Calculated properties

PBEsol predicts that the Ti4As3 (110) surface (I-43d, #220) has a work function of 3.30 eV. r2SCAN gives the Zr5Sn3C (11-20) surface (P6_3/mcm, #193) a work function of 4.42 eV. r2SCAN gives the Ta6CN2 (11-21) surface (P-31m, #162) a work function of 4.30 eV. r2SCAN predicts that the (101) surface of ZnRuO4 (P2/c) has a work function of 6.38 eV. r2SCAN predicts that the Ti3V3Ge5 (001) surface (C2/m, #12) has a work function of 4.97 eV. r²SCAN+rVV10 gives the La8Te2S2I5 (0001) surface (P-3m1, #164) a work function of 3.95 eV. PBEsol gives the Hf3OsCu2 (10-11) surface (P-3m1, #164) a work function of 3.60 eV. r2SCAN predicts that the Hf2ZrN2 (01-15) surface (R-3m, #166) has a work function of 3.30 eV. r2SCAN predicts that the ZrNb2Tc (114) surface (Immm, #71) has a work function of 3.79 eV. r2SCAN predicts that the YMn8Fe4 (010) surface (Cm, #8) has a work function of 3.84 eV. r2SCAN predicts that the Li2AuGa (210) surface (F-43m, #216) has a work function of 3.49 eV. r2SCAN gives the BaAg2Au3 (310) surface (Cmcm, #63) a work function of 3.38 eV. r2SCAN gives the NdZrIr (112) surface (Pnma, #62) a work function of 3.38 eV. r2SCAN predicts that the Mn5Al (10-2) surface (P2/m, #10) has a work function of 4.19 eV. r2SCAN gives the TiAuGa2 (212) surface (P4/mmm, #123) a work function of 4.38 eV. r2SCAN gives the (201) surface of HfCoSi (Pnma) a work function of 4.01 eV. r²SCAN+rVV10 predicts that the A15 Ta3Au (211) surface (Pm-3n, #223) has a work function of 4.23 eV. r2SCAN predicts that the (10-12) surface of Mn2Co3Al (P-3m1) has a work function of 3.95 eV. r2SCAN gives the barium disilicide (112) surface (I4_1/amd, #141) a work function of 3.10 eV. r2SCAN predicts that the MgPtZn (041) surface (Cmcm, #63) has a work function of 3.94 eV. r2SCAN predicts that the ordered Mg0.8Hg0.2 (121) surface (I4/m, #87) has a work function of 3.83 eV. r²SCAN+rVV10 gives the (110) surface of Nb2H (C222) a work function of 4.24 eV. r2SCAN gives the (113) surface of Co3Ni8 (C2/m) a work function of 4.95 eV. r2SCAN predicts that the (130) surface of Pr2Ni7P4 (Pmn21) (no spin) has a work function of 3.95 eV. r2SCAN gives the K2Ag4In3 (203) surface (C2/m, #12) a work function of 3.35 eV. r2SCAN gives the ScNiSn (201) surface (Pnma, #62) (no spin) a work function of 3.89 eV. r2SCAN predicts that the Mg2RhZn3 (21-31) surface (R-3m, #166) has a work function of 3.91 eV. r2SCAN gives the Y2AgHg (110) surface (Fm-3m, #225) a work function of 3.52 eV. LDA predicts that the ScHf5N4 (100) surface (C2/m, #12) has a work function of 3.66 eV. r2SCAN predicts that the (150) surface of Ca2Zn5Si (Cmcm) has a work function of 3.63 eV. PBEsol predicts that the (011) surface of Ni3B (Pnma) (no spin) has a work function of 4.93 eV. r2SCAN gives the (10-12) surface of Ti3C2As (P63/mmc) a work function of 3.53 eV.